According to HSE06, a Te–Si defect pair ($\mathrm{Te_{Si}}$–$\mathrm{Si_{i}}$) in diamond cubic elemental silicon [No. 227] (remark: the host may rearrange around Te_Si–Si_i(0); shallow levels aren't counted) has a lowest-energy charge state throughout the bandgap of 0 e.
At the HSE06 level, a Bi–H defect pair ($\mathrm{Bi_{Ge}}$–$\mathrm{H_{i}}$) in diamond-cubic germanium (remark: shallow levels aren't counted) shows a lowest-energy charge state throughout the bandgap of 0 e.
At the HSE06 level, C on As's site next to N on As's site in zinc-blende GaAs [F-43m] (remark: shallow levels aren't counted) shows a lowest-energy charge state throughout the bandgap of -1 e.
According to HSE06, a Sb–F defect pair ($\mathrm{Sb_{Si}}$–$\mathrm{F_{i}}$) in zinc-blende Si$_{0.5}$Ge$_{0.5}$ [No. 216] (compositionally ordered alloy) (remark: shallow levels aren't counted) has a lowest-energy charge state throughout the bandgap of 0 e.